DFT results

A Ga_Zn center in PdCuZnAl [P4mm, #99] (substituted fraction x = 1/8) was studied in r2SCAN+SOC, where its energy of substitution equals 0.05 eV.

Within r2SCAN, an Ag_Na center in ordered KNaSe0.5Te0.5 [P4mm, #99] (substituted fraction x = 1/8) is found to have an energy of substitution of 1.45 eV.

Within PBEsol, Fe substituting for Nb in Nb3In [Pm-3n] (1 in 24) is found to have an energy of substitution of 0.52 eV.

Sc substituting for Lu (site 2 of 3) in Lu2Te3 [R-3] (1 in 12) was studied in PBEsol, where its energy of substitution equals 0.18 eV.

A Ge_Ga center (site 4 of 4) in ordered Ga0.5Al0.5As0.25Sb0.75 [Pm, #6] (substituted fraction x = 1/8) was studied in AM05 (remark: doubtful: it includes the strain energy of another functional's geometry), where its energy of substitution equals 0.89 eV.

Within PBEsol, an Ir_Al center in cubic AlP (substituted fraction x = 1/27) (remark: doubtful) is found to have an energy of substitution of 2.20 eV.

Al substituting for Ge (site 2 of 3) in Y2AgNi3Ge4 [C222] (1 in 12) was studied in r2SCAN (remark: doubtful: it includes the strain energy of another functional's geometry), where its energy of substitution equals -0.29 eV.

Pd substituting for Pt (site 1 of 4) in Mg2ZrPt9 [P4/mmm] (1 in 18) was studied in HSE06, where its energy of substitution equals 0.24 eV.

Within PBEsol, a Se_Zn center in kesterite-type Cu2ZnSnS4 (substituted fraction x = 1/4) is found to have an energy of substitution of 3.10 eV.

A P_O center (site 1 of 2) in Ti2O3 [Immm, #71] (substituted fraction x = 1/27) was studied in HSE06 (remark: doubtful: the cells may differ in a second way, such as a distortion that only some of them made, so their differences needn't come from the stated change), where its energy of substitution equals 6.39 eV.

Within PBEsol, a Eu_Ba center in Ba2ScRuO6 [Fm-3m, #225] (substituted fraction x = 1/6) (remark: not the ground state) is found to have an energy of substitution of -0.23 eV.

A Si_Nb center in β-Nb2C (substituted fraction x = 1/18) was studied in HSE06 (remark: doubtful: it includes the strain energy of another functional's geometry), where its energy of substitution equals 2.90 eV.

Within r2SCAN, a B_C center in Ti3AuC [Pm-3m, #221] (substituted fraction x = 1/8) is found to have an energy of substitution of 1.55 eV.

A Se_O center in delafossite CuInO2 (substituted fraction x = 1/14) was studied in HSE06, where its energy of substitution equals 3.08 eV.

Sn substituting for V in V2MoIr [Fm-3m] (1 in 16) was studied in r2SCAN+SOC, where its energy of substitution equals 1.02 eV.

Within SevenNet-0+D3(BJ) (machine-learned potential), a Te_Se center (next to 3 Bi) in Ba2Bi2Se5 [P-3m1, #164] (substituted fraction x = 1/20) is found to have an energy of substitution of 0.16 eV.

Co substituting for Ni in Ni3N [P6322] (1 in 18) was studied in BEEF-vdW (remark: doubtful: it includes the strain energy of another functional's geometry), where its energy of substitution equals 0.17 eV.

A Mg_In center in InSbSnS [R3m, #160] (substituted fraction x = 1/8) was studied in PBEsol (remark: doubtful), where its energy of substitution equals -0.31 eV.

Within HSE06, a Ta_Hf center (next to 4 C and 2 N) in Hf2NbCN2 [I4mm, #107] (substituted fraction x = 1/10) (remark: doubtful: it includes the strain energy of another functional's geometry) is found to have an energy of substitution of 0.73 eV.

An Au_Nb center in Nb2GaC MAX phase (substituted fraction x = 1/16) was studied in HSE06, where its energy of substitution equals 3.65 eV.

Within r2SCAN+SOC, a Hf_Sc center in 2H-ScCuO2 [P63/mmc, #194] (substituted fraction x = 1/8) (remark: doubtful: it includes the strain energy of another functional's geometry) is found to have an energy of substitution of 2.05 eV.

A Cl_Se center (3-fold site) in Chevrel-phase SrMo6Se8 (substituted fraction x = 1/16) was studied in r2SCAN, where its energy of substitution equals -0.83 eV.

Within SG4, a Pt_Au center in Ca2AuCu3Ge4 [P-4m2, #115] (substituted fraction x = 1/4) (remark: doubtful: it includes the strain energy of another functional's geometry) is found to have an energy of substitution of -0.78 eV.

Within PBEsol, a Zn_Sn center in Rh3Sn [Pm-3m, #221] (substituted fraction x = 1/8) (remark: doubtful) is found to have an energy of substitution of 0.87 eV.

Mg substituting for Al in RuAl2 [Fddd] (1 in 16) was studied in PBEsol, where its energy of substitution equals 1.53 eV.

Pb substituting for W (12-fold site) in W [Pm-3n] (1 in 32) was studied in r2SCAN, where its energy of substitution equals 3.34 eV.

Within PET-OMat-S (machine-learned potential), a Nb_Ti center in TiTaSn4 [I4/mcm, #140] (substituted fraction x = 1/4) is found to have an energy of substitution of 0.56 eV.

A Mg_Al center in ordered Sc0.5In0.25Al0.25N [Cmmm, #65] (substituted fraction x = 1/6) was studied in LDA (remark: doubtful: it includes the strain energy of another functional's geometry), where its energy of substitution equals 1.34 eV.

A N_O center (next to 1 Fe) in K2NaFeO3 [Cmme, #67] (substituted fraction x = 1/12) was studied in AM05 (remark: doubtful: it includes the strain energy of another functional's geometry), where its energy of substitution equals 3.77 eV.

Within PET-MAD-S 1.6 (machine-learned potential), an As_S center (next to 2 Mo and 1 V) in ZrMo2VS8 [Pmm2, #25] (substituted fraction x = 1/16) (remark: doubtful: it includes the strain energy of another functional's geometry) is found to have an energy of substitution of 1.68 eV.

A Cd_Ga center in GaAl5Sb6 [R3, #146] (substituted fraction x = 1/4) was studied in PET-OMAD-S (machine-learned potential), where its energy of substitution equals 0.57 eV.

An In_Al center in a sheet of AlAsSiS (substituted fraction x = 1/12) was studied in PET-OMAD-S+D3(BJ) (machine-learned potential), where its energy of substitution equals 0.73 eV.